Calculated properties

Formula & Symmetry & Method & Result \\
\hline
CsCl-type TiTc & - & DFT-r2SCAN & imaginary part of the interband dielectric function at 3 eV 31; imaginary part of the interband dielectric function at 5 eV 18 \\
Pd3SbAs & #12 & DFT-r2SCAN & imaginary part of the interband dielectric function at 0.5 eV 80; imaginary part of the interband dielectric function at 0.75 eV 53; imaginary part of the interband dielectric function at 1 eV 45; imaginary part of the interband dielectric function at 1.25 eV 39; imaginary part of the interband dielectric function at 1.5 eV 33; imaginary part of the interband dielectric function at 2 eV 19 \\